Calculated properties

Al2O3 (amorphous, 7.2 surface OH per nm²), O atom (bonded to C and Hf, and to Al of the surface) of intact adsorbed Hf(OEt)4, adsorption density 0.45 nm⁻² | r²SCAN on r²SCAN+rVV10 geometries (remark: one small patch, and a learned potential made the glass; the surface is metastable, as it has a lower form; a bond of the surface opens) | ground-state QTAIM charge of O -1.34 e | net Bader charge of the core-ionized oxygen atom, core-hole charge included -0.78 e | adsorbate Bader electron gain in the core-hole state (overstates charge transfer) 0.13
rutile titanium dioxide, Cr dopant on a Ti site, μ_tot(q = 0) = 2 μB, μ_tot(q = -1) = 3 μB | DD-r²SCAN (remark: depends on the cell's size; such values missed their lab check) | energy released on relaxing charge state 0 from the equilibrium geometry of charge state -1 to its own 0.86 eV | Huang–Rhys factor in charge state 0, starting from the geometry of charge state -1 26 | effective vibrational energy ħΩ of the charge 0 state along the 0/-1 configuration coordinate 26 meV | energy released on relaxing charge state -1 from the equilibrium geometry of charge state 0 to its own 1.09 eV | Huang–Rhys factor in charge state -1, starting from the geometry of charge state 0 33 | effective vibrational energy ħΩ of the charge -1 state along the 0/-1 configuration coordinate 27 meV
gaseous GeF4(PMe3), name: tetrafluoro(trimethylphosphine)germanium | G0W0@ωB97X-D3(BJ)//ωB97X-D3(BJ) | negative of the energy of occupied level 7 relative to vacuum, counted from the highest, degenerate levels grouped 15.5 eV | negative of the energy of occupied level 8 relative to vacuum, counted from the highest, degenerate levels grouped 15.6 eV | negative of the energy of occupied level 9 relative to vacuum, counted from the highest, degenerate levels grouped 16.2 eV | negative of the energy of occupied level 10 relative to vacuum, counted from the highest, degenerate levels grouped 16.2 eV | negative of the energy of occupied level 11 relative to vacuum, counted from the highest, degenerate levels grouped 16.8 eV | negative of the energy of occupied level 12 relative to vacuum, counted from the highest, degenerate levels grouped 18.6 eV
fivefold site on the (01-12) surface of GaF3, ligand transfer F* + AlCl3 → Cl* + AlFCl2, which hands Cl to a top Ga atom (originally bonded to 5 F), in-plane supercell area: 2.01 nm2 | RPBE//r²SCAN+rVV10 (remark: r2SCAN+rVV10 missed its lab check on barriers; no saddle was found; the ligand ends on another atom) | activation barrier relative to the adsorbed state 0.29 eV
dititanium nitride (Ti2N) [#136], diffusion of interstitial Ar, at the highest-energy transition state for diffusion along [001], Ar coordinated by 8 Ti and 4 N | r2SCAN | minimum Ar-Ti distance 2.31 Å | minimum Ar-N distance 2.62 Å | distance from Ar to the nearest ideal Ti lattice site 1.93 Å | jump length of Ar 1.21 Å
fluorinated wurtzite ZnO(10-10) slab, 11.9 F per nm², surface F atom (bonded to 3 Zn; 1.3 Å below the adsorbate-free surface's top heavy atom) beside reacted MoF6 (split into F5MoO (with O from the slab, on Zn) and F (on Zn)), adsorption density 0.75 nm⁻² | r²SCAN+rVV10 (remark: the surface is metastable, as it has a lower form; other products may be lower) | shortest F–Zn bond length 1.93 Å | longest F-Zn bond distance 2.18 Å
reaction AlH(EtCp)* → AlH* + (EtCp)* on Al-terminated NiAl(100) | harmonic transition-state theory on optB88-vdW//rev-vdW-DF2 (remark: the same calculation in rev-vdW-DF2 missed its lab check on barriers; an adsorbate's ring lies on the surface, and has nearly left its metal; the barrier may be far too high, as the path may not begin at the reactant's lowest pose; no saddle, as the path falls straight to the products) | log10 of the forward rate constant in s⁻¹ at 200 °C 7.2 | log10 of the forward rate constant in s⁻¹ at 300 °C 8.3 | log10 of the forward rate constant in s⁻¹ at 400 °C 9.1
Se-site-doped 2H-MoSe2 (P63/mmc) with an atomic ratio O/(Se + O) of 2.08% (6.7×10²⁰ cm⁻³), bulk layered host at its undoped r2SCAN+rVV10 lattice constants, regularly spaced neutral dopants, without spin-orbit effects | LAK on r²SCAN+rVV10 geometries (remark: not checked against measurements) | K→H conduction valley energy at fraction 0.25 relative to the conduction band edge (undoped host) 0.172 eV | Δ energy of the conduction valley 0.25 of the way from K to H above the CBM, doped vs. undoped -0.046 eV | energy separation of the K valence valley below the VBM in the pristine host 0.313 eV | shift on doping of the K hole-valley depth below the valence band maximum 0.062 eV
gas-phase dissociation Nb(O)Et3 → NbEt3 + O | B2GP-PLYP-D3(BJ)//ωB97X-D3(BJ) (remark: not checked against measurements) | bond dissociation energy (BDE) at 0 K 8.11 eV
Ga-Zn-O in the amorphous phase (Ga:Zn at. ratio 2:1), Ga atom (with a share of the trapped electrons; neighbours O at 1.90, 1.95 and 1.95 Å; nearest metal Ga at 2.50 Å; 1.09 Å from the defect) at an O vacancy with one H 3.0 Å away (charge -1; as H on metal; the missing O was bonded to 2 Ga and 2 Zn; the metals nearest to the vacant site are Ga at 1.1 Å, Ga at 1.7 Å, Zn at 2.5 Å, Ga at 3.2 Å and Zn at 3.4 Å) | r2SCAN (remark: such values missed their lab check; a learned potential made the glass; metals trap two of the electrons; includes a lasting rearrangement of the glass) | nuclear quadrupole coupling constant C_Q of ⁷¹Ga -25.9 MHz | electric-field-gradient (EFG) asymmetry η 0.63
amorphous In-Zn oxide (In:Zn = 1:5), O atom (bonded to 4 Zn at 1.94 to 2.00 Å) (the highest in coupling of 3 such), defect-free, quenched sample 3 | r2SCAN (remark: such values missed their lab check; a learned potential made the glass) | ¹⁷O quadrupole coupling C_Q (eQV_zz/h) 2.87 MHz | electric-field-gradient (EFG) asymmetry η 0.47
SiH3CH3* → SiH2CH3* + H* on Cl-precovered, Si-terminated CoSi2(111) (9.9 Cl/nm²), periodic surface cell of 1.12 square nanometres | r²SCAN+rVV10//rev-vdW-DF2 (remark: the same calculation in rev-vdW-DF2 missed its lab check on clean surfaces' barriers; the surface itself rearranges; the layer has a lower arrangement that the search missed; the layer rearranges into a higher form than its reference, and a lower one may exist; may include a further rebuilding of the surface) | energy barrier for the surface reaction from the adsorbed initial state 2.33 eV